Hf2PSe in R3m, (11-20) surface, 5.4 Å film / vdW-DF3-opt2 (remark: doubtful: it includes the strain energy of another functional's geometry) / surface energy: 1.44 J/m2
orthorhombic RbBeF₃ in P2₁2₁2₁ / SevenNet-0 (machine-learned potential) / lowest optical phonon at the zone centre (negative if imaginary): 34.13 cm⁻¹
rhombohedral Ru₂PtNiAl₄ in R3̄m / PET-OMat-S (machine-learned potential) / bulk modulus: 186 GPa
B1 strontium sulfide, (110) facet, film 10.6 angstroms in thickness / TASK / ionization energy: 4.02 eV
ScPtGa in Pnma / r2SCAN+SOC (remark: doubtful: it includes the strain energy of another functional's geometry) / formation energy: -1.16 eV/atom
rhombohedral CaGa₂As₂O₇ in R32, substitutional N impurity at the O site (2-fold site), 1 of 21 replaced / r2SCANh / calculated widest gap near the Fermi level: 2.353 eV / calculated gap between filled and empty levels: 2.353 eV / net spin moment of the cell: 1 μB / largest spin moment on one atom: 0.694 μB
rhombohedral aluminum carbide, substitutional Ag impurity at the Al site (site 1 of 2), 1 of 16 replaced / DFT-HSE06 / calculated gap between filled and empty levels: 0.000 eV
SrMgPd, (100) slab, roughly 8 Å in thickness, outermost Pd sites occupied by Ni / DFT (LDA) / density of states within about 0.2 eV of the Fermi level: 0.452 states/eV per atom
chalcopyrite magnesium germanium arsenide, substitutional Pt impurity at the Mg site, 1 of 8 replaced / DFT-PBEsol / substitution energy: 1.23 eV
monoclinic La₄Pd₂Ag₅ in P2/m, (100) facet, film 14.8 angstroms in thickness / vdW-DF-cx (remark: doubtful: it includes the strain energy of another functional's geometry) / surface energy: 1.24 J/m2
orthorhombic MgHfTiO₅ in Cmc2₁ / HSE06+BSE / binding energy of the lowest direct exciton: 1.069 eV / energy of the lowest bright exciton: 3.957 eV / onset of strong absorption (10 per μm): 4.169 eV / reflectance at 589 nm: 12.93 % / refractive index at 589 nm: 2.123
Ca6S5 in C2/m, (010) surface, 11.9 Å film / DFT-PBEsol / electron affinity: 2.61 eV
trigonal Au₃Bi₅Sb in P31m, neutral interstitial B, 27-atom simulation cell / DFT-HSE06 / density of states within about 0.4 eV of the Fermi level: 0.403 states/eV per atom
Th2S3-type titanium(III) oxide, substitutional Hf impurity at the Ti site (site 2 of 2), 1 of 16 replaced / DFT-PBEsol / substitution energy: -0.23 eV
In2Al3P4Sb in R3m / DFT (LDA) / mean electron effective mass: 0.12 m_e
tetragonal MnPd₁₄Cu in P4/mmm, substitutional Zn impurity at the Pd site (site 4 of 5), 1 of 28 replaced / DFT-r2SCAN / lattice constant a: 5.502 Å / lattice constant c: 7.750 Å / mean distance from the doped site to its 12 nearest neighbours: 2.702 Å / change in volume per atom: -0.434 %